Calculated properties

Co6PtPd (#8) by DFT (PBEsol) -> avg. NN distance at the Co site (12 neighbors) 2.546 Å
CoZn13 (C2/m) by DFT (PBEsol) -> avg. NN distance at the Co site (12 neighbors) 2.534 Å
Pt2NiAgCo8 (#10) by DFT (PBEsol) -> avg. NN distance at the Co site (12 neighbors) 2.551 Å
Pd6CoNi2Sn3 (#12) by DFT (r2SCAN) -> avg. NN distance at the Co site (12 neighbors) 2.784 Å